Relaxed structures from a DFT study of W on Al's site in Ga3AlP4 (P-43m)

They can include metastable forms and reference structures, such as a clean host or a free molecule. Learned potentials proposed many of the starting structures, and made any amorphous part.

A periodic cell (Al5Ga18P24W, charge +3), relaxed in r2SCAN with forces of up to 0.10 eV/Å left:
48
Lattice="-5.4595 -5.4595 5.4595 -5.4595 5.4595 5.4595 -5.4595 0 -10.9189" pbc="T T T"
P -6.784 -1.324 -9.584
P -6.826 1.382 -6.809
Ga -8.137 -2.687 -5.514
Al -5.461 -0.002 -5.444
Ga -8.154 2.703 -5.379
P -9.575 -4.101 -4.11
P -6.822 -1.374 -4.089
P -9.545 1.344 -4.092
Ga -2.791 -0.058 -2.774
Ga -10.97 -2.683 -2.687
Ga -8.174 -0.018 -2.719
Ga -10.825 2.697 -2.692
Ga -5.457 2.712 -2.72
P -6.825 -4.083 -1.369
P -9.54 -1.375 -1.366
P -4.122 -1.361 -1.363
P -12.265 1.378 -1.371
P -6.832 1.365 -1.371
P -9.547 4.108 -1.352
Ga -8.192 -2.746 -0.001
Al -10.894 -0.001 -0.002
Al -5.488 0 0.001
Ga -8.189 2.707 -0.001
P -6.835 4.11 1.349
P -9.556 -4.085 1.367
P -12.259 -1.361 1.365
P -6.841 -1.379 1.365
P -9.548 1.364 1.368
P -4.116 1.378 1.368
Ga -5.407 -2.684 2.683
Ga -8.205 -0.019 2.714
Ga -10.923 2.712 2.716
Ga -5.553 2.698 2.686
Ga -13.591 -0.056 2.77
Ga -2.772 0.084 2.772
P -6.809 -4.105 4.112
P -9.559 -1.37 4.088
P -4.085 -1.359 4.086
P -6.833 1.343 4.088
Al -10.921 0.001 5.443
Ga -8.223 2.701 5.375
W -5.465 -5.435 5.463
Ga -8.244 -2.684 5.51
Al -5.459 0.01 5.457
P -6.835 -1.354 6.83
P -9.553 1.379 6.81
Ga -8.144 0.085 8.142
P -9.602 -1.32 9.584

A periodic cell (Al5Ga18P24W, charge +1, atomic moments summing to 1.7 μB), relaxed in r2SCAN with forces of up to 0.10 eV/Å left:
48
Lattice="-5.4595 -5.4595 5.4595 -5.4595 5.4595 5.4595 -5.4595 0 -10.9189" pbc="T T T"
P -6.823 1.373 -6.821
Ga -8.162 -2.701 -5.487
Al -5.457 0.002 -5.455
Ga -8.176 2.716 -5.429
P -9.552 -4.078 -4.091
P -6.819 -1.365 -4.093
P -9.55 1.357 -4.09
Ga -2.75 -0.022 -2.751
Ga -10.943 -2.7 -2.708
Ga -8.184 -0.009 -2.727
Ga -10.884 2.719 -2.716
Ga -5.461 2.722 -2.727
P -6.827 -4.089 -1.369
P -9.549 -1.364 -1.359
P -4.105 -1.363 -1.369
P -12.278 1.372 -1.367
P -6.827 1.363 -1.369
P -9.55 4.098 -1.358
Ga -8.189 -2.738 -0.002
Al -10.915 0.002 0.002
Al -5.467 0.003 -0.003
Ga -8.19 2.719 -0.002
P -9.553 -4.089 1.364
P -12.276 -1.364 1.368
P -6.83 -1.366 1.358
P -1.372 -1.367 1.368
P -9.552 1.362 1.366
P -4.103 1.373 1.366
P -6.83 4.099 1.355
Ga -5.435 -2.7 2.705
Ga -13.63 -0.023 2.747
Ga -8.195 -0.009 2.723
Ga -2.75 0.035 2.748
Ga -10.918 2.721 2.723
Ga -5.497 2.72 2.712
P -6.828 -4.078 4.088
P -9.561 -1.363 4.09
P -4.093 -1.356 4.094
P -6.829 1.356 4.088
Ga -8.205 2.715 5.425
W -5.465 -5.447 5.462
Ga -8.217 -2.701 5.483
Al -10.923 0.002 5.453
Al -5.461 0.01 5.459
P -6.829 -1.354 6.825
P -9.557 1.372 6.82
Ga -8.171 0.037 8.169
P -9.556 -1.362 9.554

A periodic cell (Al5Ga18P24W, charge -1), relaxed in r2SCAN with forces of up to 0.22 eV/Å left:
48
Lattice="-5.4595 -5.4595 5.4595 -5.4595 5.4595 5.4595 -5.4595 0 -10.9189" pbc="T T T"
P -6.826 1.357 -6.837
Ga -8.204 -2.738 -5.467
Al -5.465 -0.01 -5.477
Ga -8.202 2.718 -5.483
P -9.594 -4.131 -4.135
P -6.829 -1.368 -4.108
P -4.102 1.35 -4.109
P -9.565 1.353 -4.106
Ga -10.92 -2.735 -2.747
Ga -8.201 -0.007 -2.743
Ga -2.734 -0.006 -2.735
Ga -10.937 2.715 -2.738
Ga -5.467 2.719 -2.741
P -9.565 -1.364 -1.365
P -4.104 -1.382 -1.377
P -12.292 1.35 -1.366
P -6.831 1.352 -1.374
P -9.558 4.085 -1.375
Ga -8.2 -2.739 -0.01
Al -10.936 -0.011 0.001
Al -5.461 -0.013 -0.015
Ga -8.199 2.724 -0.009
P -6.833 -1.369 1.348
P -1.359 -1.353 1.343
P -4.104 1.35 1.35
P -12.291 -1.382 1.363
P -9.566 1.354 1.36
P -6.84 4.084 1.356
Ga -5.475 -2.737 2.73
Ga -13.663 -0.005 2.713
Ga -8.196 -0.008 2.726
Ga -2.742 -0.009 2.727
Ga -10.932 2.721 2.724
Ga -5.459 2.718 2.722
P -6.807 -4.133 4.115
P -9.57 -1.366 4.087
P -4.108 -1.369 4.091
P -12.299 1.351 4.09
P -6.833 1.354 4.089
P -4.124 4.113 4.105
Ga -8.193 -2.737 5.444
Al -10.936 -0.01 5.458
Al -5.471 -0.011 5.452
Ga -8.196 2.715 5.467
W -5.471 5.442 5.454
P -6.833 -1.369 6.812
P -9.574 1.355 6.82
Ga -8.196 -0.008 8.176

A periodic cell (Al5Ga18P24W, charge -1, atomic moments summing to 1.4 μB), relaxed in r2SCAN with forces of up to 0.10 eV/Å left:
48
Lattice="-5.4595 -5.4595 5.4595 -5.4595 5.4595 5.4595 -5.4595 0 -10.9189" pbc="T T T"
P -9.568 -1.365 -6.807
P -6.807 1.364 -6.837
Ga -8.189 -2.727 -5.451
Al -5.446 0.013 -5.463
Ga -8.18 2.728 -5.485
W -10.937 5.383 -5.438
P -9.572 -4.122 -4.139
P -6.816 -1.336 -4.102
P -9.551 1.373 -4.101
Ga -10.902 -2.734 -2.753
Ga -5.467 -2.712 -2.736
Ga -8.187 0.017 -2.734
Ga -2.728 -0.003 -2.718
Ga -10.927 2.722 -2.726
P -6.837 -4.082 -1.373
P -4.105 -1.368 -1.359
P -14.982 -1.33 -1.389
P -9.553 -1.347 -1.366
P -12.289 1.363 -1.36
P -6.817 1.377 -1.368
P -9.552 4.098 -1.37
Ga -8.188 -2.705 -0.003
Al -10.922 0.006 -0.002
Al -5.459 0.01 0.001
Ga -8.191 2.737 -0.002
P -9.54 -4.08 1.368
P -12.276 -1.37 1.358
P -1.425 -1.366 1.411
P -6.825 -1.346 1.36
P -9.562 1.375 1.364
P -4.094 1.369 1.36
P -6.831 4.097 1.367
Ga -10.912 -2.713 2.73
Ga -5.47 -2.733 2.742
Ga -13.65 -0.004 2.714
Ga -8.192 0.015 2.729
Ga -5.449 2.735 2.731
Ga -2.759 0.015 2.756
P -6.792 -4.126 4.125
P -9.558 -1.342 4.098
P -6.829 1.373 4.097
Ga -8.182 -2.733 5.442
Al -10.935 0.007 5.46
Al -5.461 0 5.458
Ga -8.211 2.715 5.476
P -6.81 -1.367 6.802
P -9.574 1.353 6.836
Ga -8.163 0.007 8.162

A periodic cell (Al5Ga18P24W, charge -3), relaxed in r2SCAN with forces of up to 0.21 eV/Å left:
48
Lattice="-5.4595 -5.4595 5.4595 -5.4595 5.4595 5.4595 -5.4595 0 -10.9189" pbc="T T T"
P -6.815 1.34 -6.856
Al -5.455 -0.002 -5.473
Ga -8.177 2.713 -5.505
Ga -8.232 -2.758 -5.431
P -9.627 -4.191 -4.188
P -6.832 -1.334 -4.108
P -9.568 1.376 -4.111
Ga -10.884 -2.772 -2.784
Ga -5.479 -2.704 -2.738
Ga -8.201 0.02 -2.743
Ga -2.724 0.024 -2.712
Ga -10.959 2.718 -2.724
P -6.844 -4.091 -1.372
P -4.11 -1.374 -1.368
P -9.569 -1.343 -1.373
P -12.308 1.347 -1.353
P -6.82 1.369 -1.376
P -9.558 4.092 -1.38
Ga -8.195 -2.687 -0.012
Al -10.935 -0.009 -0.002
Al -5.466 -0.007 -0.013
Ga -8.2 2.739 -0.008
P -9.549 -4.087 1.346
P -4.098 1.353 1.34
P -12.288 -1.376 1.355
P -1.436 -1.38 1.399
P -6.828 -1.344 1.352
P -9.576 1.366 1.358
P -6.843 4.093 1.361
Ga -10.917 -2.707 2.718
Ga -13.676 0.021 2.69
Ga -8.196 0.015 2.722
Ga -2.766 -0.011 2.735
Ga -5.441 2.725 2.715
Ga -5.505 -2.769 2.761
P -4.125 -1.386 4.11
P -9.562 -1.341 4.092
P -6.834 1.373 4.095
P -6.758 -4.192 4.156
Ga -8.157 -2.765 5.409
Al -10.942 -0.005 5.456
Al -5.47 -0.023 5.45
Ga -8.23 2.702 5.485
W -5.485 5.315 5.468
P -6.807 -1.392 6.789
P -9.583 1.332 6.843
Ga -8.171 -0.02 8.166
P -9.522 -1.352 9.52

A periodic cell (Al5Ga18P24W, charge -3, atomic moments summing to 0.9 μB), relaxed in r2SCAN with forces of up to 0.15 eV/Å left:
48
Lattice="-5.4595 -5.4595 5.4595 -5.4595 5.4595 5.4595 -5.4595 0 -10.9189" pbc="T T T"
P -6.831 1.353 -6.848
Al -5.464 0.013 -5.483
Ga -8.188 2.753 -5.5
Ga -8.208 -2.761 -5.432
P -9.573 -4.178 -4.123
P -12.258 -1.4 -4.119
P -6.828 -1.333 -4.106
P -9.566 1.392 -4.112
Ga -10.878 -2.763 -2.752
Ga -5.475 -2.705 -2.725
Ga -13.62 -0.039 -2.743
Ga -8.2 0.035 -2.748
Ga -2.737 0.022 -2.746
Ga -10.951 2.747 -2.729
P -4.098 -1.358 -1.372
P -15.017 -1.304 -1.355
P -9.559 -1.331 -1.366
P -12.289 1.346 -1.357
P -6.814 1.375 -1.372
P -9.548 4.102 -1.367
P -6.817 -4.073 -1.332
Ga -8.19 -2.687 0
Al -10.929 0.004 0.01
Al -5.451 0.007 -0.008
Ga -8.193 2.735 -0.002
P -9.566 -4.075 1.33
P -12.279 -1.363 1.372
P -6.819 -1.332 1.365
P -1.374 -1.329 1.366
P -9.569 1.376 1.374
P -4.093 1.353 1.359
P -6.833 4.098 1.361
Ga -5.491 -2.761 2.745
Ga -10.905 -2.71 2.725
Ga -13.637 0.022 2.736
Ga -8.177 0.037 2.743
Ga -2.757 -0.034 2.739
Ga -5.427 2.756 2.736
P -6.804 -4.171 4.109
P -4.117 -1.396 4.114
P -9.552 -1.331 4.099
P -6.815 1.391 4.112
Ga -8.171 -2.758 5.424
Al -10.92 0.012 5.479
Al -5.46 -0.018 5.459
Ga -8.199 2.746 5.494
W -5.474 5.428 5.465
P -9.55 1.347 6.846

A periodic cell (Al5Ga18P24W, charge -2, atomic moments summing to 0.5 μB), relaxed in r2SCAN:
48
Lattice="-5.4595 -5.4595 5.4595 -5.4595 5.4595 5.4595 -5.4595 0 -10.9189" pbc="T T T"
P -6.821 1.359 -6.845
Al -5.457 0.006 -5.475
Ga -8.188 2.723 -5.49
Ga -8.213 -2.743 -5.446
P -9.602 -4.148 -4.156
P -6.823 -1.342 -4.107
P -9.562 1.37 -4.102
Ga -10.896 -2.748 -2.764
Ga -5.473 -2.713 -2.732
Ga -8.194 0.012 -2.74
Ga -2.723 0.02 -2.721
Ga -10.945 2.723 -2.728
P -6.837 -4.091 -1.366
P -4.104 -1.367 -1.372
P -9.563 -1.345 -1.365
P -12.298 1.355 -1.36
P -6.821 1.37 -1.374
P -9.554 4.095 -1.373
Ga -8.195 -2.705 -0.008
Al -10.934 -0.001 0.001
Al -5.46 0.001 -0.01
Ga -8.196 2.736 -0.006
P -9.552 -4.09 1.352
P -12.287 -1.37 1.364
P -1.407 -1.366 1.384
P -6.827 -1.347 1.352
P -9.569 1.369 1.362
P -4.098 1.359 1.35
P -6.84 4.094 1.361
Ga -10.917 -2.715 2.72
Ga -5.488 -2.748 2.748
Ga -13.666 0.018 2.707
Ga -8.195 0.011 2.726
Ga -2.754 -0.007 2.736
Ga -5.445 2.729 2.723
P -6.782 -4.148 4.138
P -4.117 -1.372 4.106
P -9.565 -1.345 4.094
P -6.831 1.369 4.093
Ga -8.173 -2.744 5.43
Al -10.936 0.002 5.463
Al -5.466 -0.009 5.455
Ga -8.211 2.717 5.477
W -5.476 5.377 5.466
P -6.812 -1.375 6.8
P -9.573 1.352 6.834
Ga -8.18 -0.014 8.171
P -9.541 -1.345 9.538

A periodic cell (Al5Ga18P24W, charge -2, atomic moments summing to 1.9 μB), relaxed in r2SCAN:
48
Lattice="-5.4595 -5.4595 5.4595 -5.4595 5.4595 5.4595 -5.4595 0 -10.9189" pbc="T T T"
P -6.833 1.342 -6.853
Al -5.472 0.001 -5.491
Ga -8.202 2.73 -5.501
Ga -8.207 -2.764 -5.445
P -9.541 -4.172 -4.097
P -6.827 -1.348 -4.11
P -9.568 1.365 -4.108
Ga -10.894 -2.772 -2.758
Ga -2.759 -0.01 -2.767
Ga -5.479 -2.722 -2.732
Ga -8.202 0.009 -2.747
Ga -10.956 2.723 -2.734
P -9.567 -1.352 -1.371
P -4.104 -1.374 -1.377
P -12.299 1.332 -1.361
P -6.825 1.365 -1.379
P -9.56 4.078 -1.372
P -6.82 -4.085 -1.341
Ga -8.197 -2.706 -0.009
Al -10.938 -0.011 0.003
Al -5.462 -0.002 -0.015
W -0.033 -0.011 -0.005
Ga -8.198 2.719 -0.007
P -9.579 -4.084 1.323
P -12.293 -1.382 1.362
P -1.392 -1.355 1.377
P -6.831 -1.345 1.351
P -4.099 1.343 1.351
P -9.576 1.366 1.363
P -6.836 4.08 1.355
Ga -5.491 -2.762 2.729
Ga -10.919 -2.727 2.716
Ga -13.639 -0.011 2.742
Ga -8.196 0.011 2.728
Ga -2.76 -0.035 2.732
Ga -5.44 2.734 2.729
P -6.855 -4.152 4.055
P -4.12 -1.397 4.103
P -9.57 -1.349 4.091
P -6.832 1.365 4.093
Ga -8.191 -2.76 5.424
Al -10.925 0.003 5.475
Al -5.469 -0.024 5.451
Ga -8.202 2.726 5.48
P -6.812 -1.401 6.797
P -9.559 1.338 6.838
Ga -8.174 -0.042 8.171
P -9.558 -1.327 9.547

A periodic cell (Al5Ga18P24W, atomic moments summing to 0.8 μB), relaxed in r2SCAN:
48
Lattice="-5.4595 -5.4595 5.4595 -5.4595 5.4595 5.4595 -5.4595 0 -10.9189" pbc="T T T"
P -6.811 1.37 -6.828
Ga -8.178 -2.706 -5.469
Al -5.453 0.006 -5.461
Ga -8.183 2.716 -5.456
P -9.561 -4.091 -4.105
P -6.815 -1.354 -4.097
P -9.552 1.357 -4.093
Ga -10.922 -2.707 -2.725
Ga -8.187 -0.002 -2.73
Ga -2.734 -0.017 -2.736
Ga -10.912 2.718 -2.726
Ga -5.46 2.728 -2.728
P -6.833 -4.09 -1.373
P -9.551 -1.355 -1.357
P -4.101 -1.369 -1.367
P -12.285 1.369 -1.358
P -6.823 1.365 -1.366
P -9.554 4.093 -1.362
Ga -8.19 -2.731 -0.002
Al -10.923 0.003 0.003
Al -5.458 0.003 -0.003
Ga -8.19 2.726 -0.002
P -9.548 -4.091 1.369
P -12.279 -1.37 1.365
P -6.828 -1.358 1.355
P -9.556 1.365 1.364
P -4.095 1.37 1.356
P -6.826 4.093 1.36
Ga -5.455 -2.708 2.722
Ga -13.646 -0.018 2.732
Ga -8.193 -0.003 2.727
Ga -2.732 0.024 2.732
Ga -10.919 2.728 2.724
Ga -5.468 2.719 2.724
P -6.82 -4.089 4.102
P -9.566 -1.353 4.093
P -4.088 -1.349 4.088
P -6.829 1.357 4.092
P -4.106 4.096 4.106
W -5.464 -5.452 5.46
Ga -8.202 -2.706 5.463
Al -10.929 0.007 5.459
Al -5.461 0.005 5.459
Ga -8.197 2.717 5.454
P -6.833 -1.348 6.829
P -9.568 1.368 6.827
P -6.819 4.094 6.816
Ga -8.188 0.024 8.184

A periodic cell (Al5Ga18P24W, atomic moments summing to 2.2 μB), relaxed in r2SCAN:
48
Lattice="-5.4595 -5.4595 5.4595 -5.4595 5.4595 5.4595 -5.4595 0 -10.9189" pbc="T T T"
P -9.577 -1.37 -6.8
P -6.818 1.367 -6.827
Ga -8.18 -2.727 -5.468
Al -5.452 0.009 -5.458
Ga -8.169 2.733 -5.46
P -9.565 -4.11 -4.126
P -6.824 -1.352 -4.102
P -9.55 1.381 -4.101
Ga -10.919 -2.733 -2.741
Ga -5.465 -2.721 -2.738
Ga -8.187 0.011 -2.736
Ga -2.739 -0.005 -2.73
Ga -10.908 2.734 -2.721
P -6.831 -4.083 -1.371
P -9.55 -1.358 -1.372
P -4.11 -1.36 -1.364
P -14.947 -1.338 -1.42
P -12.279 1.369 -1.371
P -6.822 1.372 -1.368
P -9.548 4.103 -1.364
Ga -8.188 -2.716 -0.003
Al -10.914 0.004 -0.006
Al -5.467 0.008 0.005
Ga -8.191 2.729 -0.002
P -9.546 -4.082 1.367
P -12.271 -1.362 1.364
P -6.828 -1.358 1.367
P -1.452 -1.362 1.434
P -9.557 1.37 1.365
P -4.103 1.373 1.371
P -6.834 4.103 1.36
Ga -10.913 -2.722 2.733
Ga -5.456 -2.732 2.732
Ga -13.64 -0.005 2.726
Ga -8.191 0.01 2.731
Ga -5.472 2.742 2.722
Ga -2.781 0.022 2.778
P -6.804 -4.114 4.116
P -9.551 -1.355 4.099
P -6.829 1.38 4.097
Ga -8.193 -2.733 5.462
Al -10.928 0.004 5.454
Al -5.462 0.009 5.459
Ga -8.216 2.726 5.454
W -5.472 5.364 5.473
P -6.805 -1.37 6.798
P -9.563 1.361 6.825
Ga -8.142 0.02 8.141

A periodic cell (Al5Ga18P24W, charge +2, atomic moments summing to 0.8 μB), relaxed in r2SCAN with forces of up to 0.16 eV/Å left:
48
Lattice="-5.4595 -5.4595 5.4595 -5.4595 5.4595 5.4595 -5.4595 0 -10.9189" pbc="T T T"
Ga -8.203 0.055 -8.172
P -6.81 1.37 -6.819
Ga -8.146 -2.698 -5.504
Al -5.452 0.002 -5.444
Ga -8.163 2.708 -5.417
P -9.579 -4.081 -4.121
P -6.821 -1.366 -4.094
P -9.544 1.349 -4.098
P -12.238 4.093 -4.134
Ga -2.759 -0.048 -2.757
Ga -10.946 -2.692 -2.702
Ga -8.172 -0.004 -2.724
Ga -10.86 2.708 -2.712
Ga -5.463 2.725 -2.728
P -6.829 -4.083 -1.39
P -9.533 -1.368 -1.368
P -4.11 -1.364 -1.363
P -12.272 1.365 -1.371
P -6.824 1.369 -1.369
P -9.553 4.107 -1.36
Ga -8.186 -2.743 -0.006
Al -10.896 0.001 -0.011
Al -5.477 0 -0.003
Ga -8.187 2.728 -0.008
P -6.823 4.108 1.346
P -9.545 -4.084 1.374
P -12.264 -1.361 1.35
P -6.835 -1.37 1.358
P -9.546 1.369 1.355
P -4.105 1.368 1.36
Ga -5.427 -2.698 2.69
Ga -13.618 -0.046 2.743
Ga -8.201 -0.006 2.712
Ga -10.912 2.724 2.711
Ga -5.516 2.71 2.698
P -6.798 -4.086 4.111
P -9.555 -1.366 4.08
P -4.08 -1.363 4.077
P -6.829 1.349 4.084
P -4.141 4.094 4.122
Al -10.923 0.002 5.431
Ga -8.209 2.705 5.407
W -5.46 -5.437 5.456
Ga -8.227 -2.696 5.489
Al -5.455 0.009 5.45
P -6.832 -1.356 6.826
P -9.564 1.363 6.811
Ga -8.168 0.052 8.159

A periodic cell (Al11Ga36P48W, charge +1, atomic moments summing to 1.6 μB), relaxed in r2SCAN:
96
Lattice="5.4595 10.9189 5.4595 5.4595 5.4595 -10.9189 -5.4595 10.9189 -5.4595" pbc="T T T"
Ga 0.026 13.636 -13.629
P 1.366 15.02 -12.276
Ga 2.717 8.211 -10.891
Al 0.005 10.926 -10.915
Ga 2.737 13.651 -10.914
Al 0.001 16.382 -10.91
Ga 2.73 19.109 -10.917
P 4.095 9.57 -9.554
P 1.364 12.293 -9.556
P -1.368 15.02 -9.555
P 4.092 15.024 -9.553
P 1.365 17.75 -9.557
P 4.092 20.478 -9.554
Ga 2.712 5.496 -8.172
Ga -0.002 8.199 -8.187
Ga 5.434 8.21 -8.173
Ga 2.728 10.932 -8.186
Ga -2.711 10.956 -8.21
Ga 0.005 13.66 -8.192
Ga 5.453 13.65 -8.195
Ga 2.728 16.386 -8.188
Ga 5.456 19.109 -8.191
Ga 2.728 21.84 -8.19
P 4.097 6.83 -6.815
P 1.366 9.561 -6.83
P 6.83 9.556 -6.829
P -1.354 12.289 -6.824
P 4.096 12.292 -6.823
P 1.367 15.02 -6.824
P 6.815 15.021 -6.828
P 4.096 17.75 -6.824
P 1.365 20.477 -6.828
P 6.827 20.472 -6.828
P 4.093 23.206 -6.825
Ga 2.734 2.74 -5.463
Al 0.006 5.467 -5.456
Ga 2.729 8.201 -5.456
Al 0.011 10.922 -5.46
Al 5.456 10.92 -5.465
Ga 8.173 13.636 -5.488
Ga -2.711 13.67 -5.488
Ga 2.729 13.652 -5.458
Al -0.004 16.379 -5.465
Al 5.45 16.381 -5.46
Ga 2.726 19.11 -5.464
Ga -2.708 8.177 -5.435
P 1.365 6.835 -4.097
P -1.355 9.561 -4.095
P 4.097 9.561 -4.094
P -4.102 12.286 -4.105
P 1.364 12.29 -4.097
P 6.826 12.289 -4.101
P -1.367 15.016 -4.092
P 4.094 15.019 -4.095
P 9.552 15.019 -4.091
P 1.361 17.748 -4.095
P 6.813 17.751 -4.101
P 4.089 20.477 -4.097
Ga 0.03 2.751 -2.745
Ga -2.723 5.463 -2.725
Ga 2.734 5.473 -2.733
Ga 0.006 8.192 -2.724
Ga 5.461 8.192 -2.732
Ga -2.71 10.9 -2.711
Ga 2.732 10.926 -2.733
Ga 0.002 13.649 -2.731
Ga 5.456 13.65 -2.734
Ga 2.729 16.381 -2.732
Ga -0.027 19.096 -2.748
P 1.367 4.111 -1.367
P -1.362 6.83 -1.364
P 4.097 6.832 -1.365
P 1.367 9.565 -1.369
P -1.364 12.29 -1.366
P 4.096 12.289 -1.366
P 1.366 15.019 -1.369
P 6.824 15.017 -1.373
P -1.362 17.738 -1.364
P 4.096 17.746 -1.368
P 1.368 20.479 -1.368
Al 0.003 5.471 0.001
Ga 2.725 8.191 -0.008
Al 0.002 10.918 0.001
Al 5.46 10.921 -0.011
Ga 2.729 13.649 -0.004
Al 0.001 16.37 0
W 0.006 21.824 0.006
P 1.364 6.834 1.362
P 4.093 9.561 1.355
P 1.368 12.292 1.366
P 6.82 12.291 1.351
P 4.093 15.012 1.365
P 1.364 17.739 1.362
Ga 2.725 5.464 2.723
Ga 2.716 10.901 2.714
P 4.113 12.276 4.11

A periodic cell (Al11Ga36P48W, charge -1), relaxed in r2SCAN with forces of up to 0.13 eV/Å left:
96
Lattice="5.4595 10.9189 5.4595 5.4595 5.4595 -10.9189 -5.4595 10.9189 -5.4595" pbc="T T T"
P 1.365 15.014 -12.286
Ga 2.725 13.65 -10.924
Al -0.002 16.375 -10.927
Ga 2.732 19.113 -10.92
P 4.09 9.556 -9.554
P 1.364 12.283 -9.56
P -1.365 15.015 -9.556
P 4.096 15.013 -9.559
P 1.362 17.745 -9.561
P 4.096 20.48 -9.553
Ga 5.467 8.187 -8.188
Ga 2.729 10.915 -8.193
Ga -0.003 13.642 -8.19
Ga 5.464 13.651 -8.185
Ga 2.731 16.379 -8.193
Ga 5.462 19.11 -8.189
Ga 2.73 21.844 -8.184
Ga 5.446 24.569 -8.196
P 4.094 6.825 -6.822
P 1.364 9.555 -6.825
P 6.825 9.566 -6.821
P -1.36 12.284 -6.826
P 4.095 12.282 -6.823
P 1.364 15.014 -6.83
P 6.826 15.012 -6.825
P 4.1 17.739 -6.826
P 1.365 20.475 -6.825
P 6.82 20.48 -6.827
P 4.093 23.203 -6.815
Ga 2.729 8.182 -5.463
W -5.458 10.92 -5.459
Al -0.006 10.915 -5.461
Al 5.46 10.919 -5.455
Ga -2.727 13.646 -5.454
Ga 2.731 13.649 -5.46
Al 0.006 16.378 -5.46
Al 5.469 16.375 -5.46
Ga 2.74 19.109 -5.462
Ga 8.187 19.105 -5.467
Al 5.459 21.834 -5.461
Ga 8.199 13.649 -5.444
P 1.36 6.824 -4.096
P -1.366 9.554 -4.095
P 4.09 9.554 -4.097
P -4.113 12.272 -4.115
P 1.36 12.286 -4.098
P 6.814 12.284 -4.091
P -1.36 15.024 -4.096
P 4.095 15.017 -4.096
P 9.58 15.041 -4.116
P 1.37 17.743 -4.107
P 6.823 17.744 -4.098
P 4.107 20.47 -4.1
Ga 2.727 5.456 -2.73
Ga -0.004 8.19 -2.734
Ga 5.459 8.189 -2.729
Ga -2.734 10.927 -2.735
Ga 2.727 10.919 -2.729
Ga 5.457 13.649 -2.721
Ga -0.001 13.654 -2.729
Ga 2.734 16.385 -2.73
Ga 8.19 16.365 -2.731
Ga 0.014 19.107 -2.721
Ga 5.468 19.101 -2.736
Ga 2.729 21.826 -2.731
P 1.366 4.097 -1.37
P -1.362 6.825 -1.362
P 4.097 6.823 -1.365
P 1.362 9.554 -1.364
P -1.363 12.287 -1.364
P 4.094 12.28 -1.361
P 1.367 15.02 -1.365
P 6.82 15.009 -1.353
P -1.364 17.741 -1.364
P 4.105 17.744 -1.368
P 1.344 20.5 -1.342
Al -0.001 5.45 -0.001
Ga 2.735 8.192 0.004
Al 0 10.923 -0.001
Al 5.461 10.916 0.008
Ga 8.184 13.642 0.007
Ga 2.732 13.651 0.002
Al 0.004 16.387 0.002
Al 5.458 16.375 -0.001
Ga 2.725 19.11 -0.015
P 1.36 6.824 1.359
P 4.095 9.553 1.365
P 1.36 12.289 1.358
P 6.823 12.284 1.361
P 4.095 15.02 1.361
P 1.367 17.745 1.365
Ga 2.734 5.466 2.732
Ga 2.73 10.925 2.73
Ga 5.454 13.644 2.727
Ga 2.727 16.38 2.726
P 4.112 12.263 4.111

A periodic cell (Al11Ga36P48W, charge -2, atomic moments summing to 0.5 μB), relaxed in r2SCAN:
96
Lattice="5.4595 10.9189 5.4595 5.4595 5.4595 -10.9189 -5.4595 10.9189 -5.4595" pbc="T T T"
P 1.367 15.013 -12.291
Ga 2.723 13.645 -10.929
Al -0.005 16.366 -10.931
Ga 2.736 19.109 -10.919
P 4.097 9.542 -9.554
P 1.364 12.277 -9.559
P -1.369 15.006 -9.555
P 4.094 15.009 -9.558
P 1.362 17.737 -9.563
P 4.094 20.477 -9.552
Ga 5.489 8.158 -8.2
Ga 2.734 10.903 -8.197
Ga -0.006 13.634 -8.187
Ga 5.465 13.644 -8.184
Ga 2.732 16.376 -8.191
Ga 0.002 19.1 -8.188
Ga 5.462 19.104 -8.193
Ga 2.729 21.834 -8.176
Ga 5.433 24.579 -8.202
P 4.093 6.817 -6.827
P 1.364 9.546 -6.829
P 6.827 9.556 -6.825
P -1.364 12.277 -6.827
P 4.095 12.273 -6.824
P 1.365 15.009 -6.828
P 6.829 15.001 -6.825
P 4.104 17.733 -6.826
P 1.365 20.464 -6.819
P 6.812 20.478 -6.826
P 4.084 23.195 -6.808
Ga 2.734 8.175 -5.467
Al -0.01 10.906 -5.464
Al 5.467 10.91 -5.455
Ga 2.732 13.641 -5.459
Al 0.006 16.37 -5.454
Al 5.473 16.365 -5.459
Ga 2.74 19.097 -5.456
Ga 8.179 19.102 -5.466
Al 5.447 21.827 -5.46
Ga -2.736 13.621 -5.432
Ga 8.218 13.663 -5.42
Ga 2.718 24.544 -5.446
P 1.362 6.818 -4.099
P 4.093 9.549 -4.096
P -1.369 9.552 -4.094
P -4.112 12.222 -4.119
P 1.358 12.278 -4.099
P 6.819 12.273 -4.09
P -1.363 15.017 -4.091
P 4.101 15.003 -4.095
P 9.625 15.058 -4.138
P 1.369 17.734 -4.101
P 6.831 17.73 -4.098
P 4.108 20.46 -4.096
Ga 2.722 5.445 -2.726
Ga -0.008 8.185 -2.737
Ga -2.734 10.932 -2.737
Ga 2.729 10.916 -2.728
Ga 0.001 13.649 -2.724
Ga 5.465 13.638 -2.719
Ga 8.209 16.335 -2.747
Ga -2.715 16.385 -2.716
Ga 2.742 16.375 -2.733
Ga 0.041 19.124 -2.699
Ga 5.472 19.084 -2.743
Ga 2.716 21.795 -2.711
P 1.366 4.083 -1.364
P -1.366 6.813 -1.368
P 4.097 6.814 -1.366
P 1.363 9.55 -1.366
P -1.353 12.289 -1.354
P 4.095 12.274 -1.357
P 1.368 15.019 -1.366
P 6.826 15 -1.353
P 4.113 17.732 -1.378
P -1.36 17.751 -1.361
P 1.325 20.517 -1.291
Al -0.001 5.443 -0.002
Ga 2.737 8.184 0.006
Al -0.005 10.923 -0.006
Al 5.46 10.905 0.014
Ga 2.725 13.644 0.002
Al 0.004 16.389 0.004
Al 5.46 16.365 -0.012
Ga 2.722 19.117 -0.028
P 1.348 12.278 1.347
P 1.364 6.814 1.362
P 4.095 9.542 1.37
P 6.823 12.269 1.37
P 4.093 15.018 1.352
P 1.364 17.756 1.36
Ga 2.717 10.911 2.718
Ga 5.453 13.641 2.719
Ga 2.716 16.376 2.715
P 4.047 12.298 4.048
W 5.415 10.987 5.416
